Simulation summary

hydrogenated amorphous silicon carbonitride (SiCN:H) with 39% H (modelled as Si36N22C28H54), reaction Si-N + H2O → Si-OH + H-N of one molecule with one Si-N bond, at one 1.72 Å bond picked as typical, with the attacked Si bonded to 3 N and 1 C, and the leaving N to 1 H and 2 Si at angles of 118° and 128° to the bond, in the product | r2SCAN+rVV10 (remark: the glass is a bond-switching model) | r(Si_attacked–N_leaving): 3.52 angstrom | Si···O separation of the attacked centre and the guest molecule's O: 1.61 angstrom | distance between the O of the molecule and the transferred H: 2.62 angstrom | N(leaving)–H(transferred) distance: 1.03 angstrom
a-SiN:H with 20 at.% H (Si<sub>44</sub>N<sub>62</sub>H<sub>26</sub> model), reaction Si-N + H2 → Si-H + H-N of one molecule with one Si-N bond, single 1.88 Å bond screened for a low-energy TS, first shell of attacked Si: 4 N, of leaving N: 3 Si at 119° and 129° to the bond, molecule at the site but not yet reacted | r2SCAN+rVV10 (remark: the glass is a bond-switching model) | r(Si_attacked–N_leaving): 1.89 angstrom | distance between the attacked Si and the attacking H of the molecule: 3.24 angstrom | distance d(H–H) between the molecule's attacking atom and the atom being transferred: 0.74 angstrom | N(leaving)–H(transferred) distance: 2.76 angstrom
amorphous hydrogenated silicon-rich nitride (SiN:H) with 13 atomic percent hydrogen (simulation cell Si<sub>52</sub>N<sub>56</sub>H<sub>16</sub>), reaction Si-N + H2O → Si-OH + H-N of one molecule with one Si-N bond, at one 1.75 Å bond picked for a low transition state, with the attacked Si bonded to 3 N and 1 Si, and the leaving N to 1 H and 2 Si at angles of 109° and 123° to the bond, in the product | r2SCAN+rVV10 (remark: the glass is a bond-switching model; the attacked bond doesn't fully break) | r(Si_attacked–N_leaving): 2.05 angstrom | Si···O separation of the attacked centre and the guest molecule's O: 1.68 angstrom | distance between the O of the molecule and the transferred H: 2.32 angstrom | N(leaving)–H(transferred) distance: 1.02 angstrom